When O_{i}–Al_{Ga} in β-Ga2O3 (charge -1, spin 1/2, on the Ga site with 6 O at a mean 2.00 Å, about C1 symmetry) is calculated with r2SCAN on HSE06 geometries (remark: this charge is never the stable one), the net spin on all the Al atoms is 0.00 electrons, the net spin on all the Ga atoms is -0.03 electrons and the net spin on all the O atoms is 1.03 electrons.

When an O atom (bonded to 1 In and 2 Ga; 3.00 Å from the defect) at interstitial H (charge -1; as H on metal; nearest metals Zn at 1.6 Å, Ga at 2.6 Å, Ga at 2.7 Å, Ga at 3.1 Å and Ga at 3.1 Å) in amorphous In-Ga-Zn oxide (In:Ga:Zn = 2:3:1) is calculated with DFT (r2SCAN) (remark: such values missed their lab check; a learned potential made the glass; usually not the lowest form at this charge), the quadrupole coupling C_Q of ¹⁷O is 4.48 MHz and the field-gradient asymmetry η is 0.42.